Calculated properties

Task: estimate the r²SCAN result for Sc4Ni2RuGa (R-3m).
Answer: permittivity at 633 nm (ε1) 3.8 and permittivity at 633 nm (ε2) 10

Q: What does r²SCAN give for Ag9LaCa2 (R-3m, rhombohedral)?
A: The permittivity at 633 nm (ε1) is -13 and the permittivity at 633 nm (ε2) is 8.2.

Q: What does r²SCAN give for In2MgSc (Cmcm, orthorhombic)?
A: The permittivity at 633 nm (ε1) is -3.7 and the permittivity at 633 nm (ε2) is 24.

Q: What does r²SCAN+rVV10 give for ScY3Te4 (Cmmm, orthorhombic)?
A: The permittivity at 633 nm (ε1) is -2.0 and the permittivity at 633 nm (ε2) is 2.9.

Task: estimate the r²SCAN result for LaPdGeP (P4/nmm).
Answer: permittivity at 633 nm (ε1) 11 and permittivity at 633 nm (ε2) 7.4

Task: estimate the r²SCAN result for AlGa4Mg2 (I4/mmm, tetragonal).
Answer: permittivity at 633 nm (ε1) 0.15 and permittivity at 633 nm (ε2) 51

Task: estimate the r²SCAN result for Al2Ni4La3 (C2/m, monoclinic).
Answer: permittivity at 633 nm (ε1) -3.1 and permittivity at 633 nm (ε2) 20

Task: estimate the r²SCAN result for PdHf4N2 (Cmcm, orthorhombic).
Answer: permittivity at 633 nm (ε1) 1.2 and permittivity at 633 nm (ε2) 15

Q: What does r²SCAN give for Pd14YSb (P4/mmm, tetragonal)?
A: The permittivity at 633 nm (ε1) is -8.3 and the permittivity at 633 nm (ε2) is 19.

Task: estimate the r²SCAN result for Sn2Sc2Ba2O (I4/mmm, tetragonal).
Answer: permittivity at 633 nm (ε1) 5.5 and permittivity at 633 nm (ε2) 9.8

Q: What does r²SCAN give for C15 Pt2Ce?
A: The permittivity at 633 nm (ε1) is -3.5 and the permittivity at 633 nm (ε2) is 24.

Q: What does r²SCAN give for CuRu4Sc5 (P4/mmm, tetragonal)?
A: The permittivity at 633 nm (ε1) is 4.8 and the permittivity at 633 nm (ε2) is 11.

Task: estimate the r²SCAN result for AgNiSb4 (P21/c, monoclinic).
Answer: permittivity at 633 nm (ε1) -10 and permittivity at 633 nm (ε2) 34

Q: What does r²SCAN give for Ga6Ag5Ca3 (Immm, orthorhombic)?
A: The permittivity at 633 nm (ε1) is -13 and the permittivity at 633 nm (ε2) is 19.

Q: What does r²SCAN give for Zn2PdRh2NiMg2 (P-4m2, tetragonal)?
A: The permittivity at 633 nm (ε1) is -5.1 and the permittivity at 633 nm (ε2) is 19.

Q: What does r²SCAN give for SnZn4Sr2Si3 (P-4m2, tetragonal)?
A: The permittivity at 633 nm (ε1) is 14 and the permittivity at 633 nm (ε2) is 18.

Q: What does r²SCAN give for GaMoGe (P3212, trigonal)?
A: The permittivity at 633 nm (ε1) is 16 and the permittivity at 633 nm (ε2) is 18.

Q: What does r²SCAN give for GaIr3Sc4 (P4/mmm, tetragonal)?
A: The permittivity at 633 nm (ε1) is -5.8 and the permittivity at 633 nm (ε2) is 11.

Task: estimate the r²SCAN result for AuAgRhSc (Pmmm, orthorhombic).
Answer: permittivity at 633 nm (ε1) 4.3 and permittivity at 633 nm (ε2) 38

Q: What does r²SCAN give for Mg4Sr2Ge3Si (P-4m2, tetragonal)?
A: The permittivity at 633 nm (ε1) is 12 and the permittivity at 633 nm (ε2) is 8.1.

Q: What does r²SCAN give for Hf5C4O (C2/m, monoclinic)?
A: The permittivity at 633 nm (ε1) is 1.7 and the permittivity at 633 nm (ε2) is 7.0.

Q: What does r²SCAN give for Au2Ti5Si2 (Cmce, orthorhombic)?
A: The permittivity at 633 nm (ε1) is -2.9 and the permittivity at 633 nm (ε2) is 17.

Q: What does r²SCAN give for InZn2Sc2 (P4/mbm, tetragonal)?
A: The permittivity at 633 nm (ε1) is -3.3 and the permittivity at 633 nm (ε2) is 20.

Q: What does r²SCAN give for ZnFe2 (Cmcm, orthorhombic)?
A: The permittivity at 633 nm (ε1) is -4.2 and the permittivity at 633 nm (ε2) is 18.